Simulation summary

1. orthorhombic Hf2PrF11 [Ibam, orthorhombic]: r²SCAN (remark: 4f moments left out) net magnetic moment 0.00 μB/atom
2. orthorhombic Ga2MgSiN4 [Pmn21, orthorhombic]: r²SCAN net magnetic moment 0.00 μB/atom
3. LaCu2AlTe4 [I-42m]: HSE06+D3 net magnetic moment 0.00 μB/atom
4. rocksalt DyAs: PBEsol (remark: 4f moments left out) net magnetic moment 0.00 μB/atom